Crystal & Case & Method & Remark & Segregation energy from a substitutional site in bulk W (negative if bound) (most stable site) [eV] \\
\hline
Si at the Σ5 (310)[001] symmetric tilt grain boundary in bcc W & one solute atom per 0.79 nm² & r²SCAN & this method missed its lab check & -1.14 \\